Calculations on the etch step (*N)3Si(OH) + H2O(g) + H2O(g) → (*N)2Si(OH)2 + *NH + H2O(g) (H2O breaking the Si-N back bond, with a second H2O as the proton's relay) on β-Si₃N₄(10-10) with NH₂ and NH coverages of 4.5 and 4.5 nm⁻² (A_cell = 1.32 nm²) with HSE06-D3(BJ)//r²SCAN+rVV10 with a CCSD(T) cluster correction (remark: not checked against measurements) yield a total adsorption energy of the two co-adsorbed reactants (negative for exothermic adsorption) of -1.19 eV, an E(separated products) − E(separated reactants) of 0.36 eV and a ΔE (separated reactants → adsorbed products) of 0.07 eV.

Calculations on the etch step (*O)2SiF2 + HF(g) + H2O(g) → (*O)SiF3 + *OH + H2O(g) (HF breaking the Si-O back bond, with H2O as the proton's relay; once the site has reacted with 1 HF) on amorphous SiO2 with 4.1 F per nm² (at the Si that starts bonded to F at 1.56, F at 1.57, O at 1.60 and O at 1.60 Å, whose 1.60 Å bond breaks, 1.45 nm² cell) with rev-vdW-DF2//r²SCAN+rVV10 (remark: not checked against measurements; one patch of a glass that a learned potential made; one site of one small amorphous model; the surface is metastable, as it has a lower form) yield a total adsorption energy of the two co-adsorbed reactants (negative for exothermic adsorption) of -0.91 eV, an E(separated products) − E(separated reactants) of -0.63 eV, a ΔE (separated reactants → adsorbed products) of -1.14 eV and an energy required to desorb the volatile reaction product of 0.51 eV.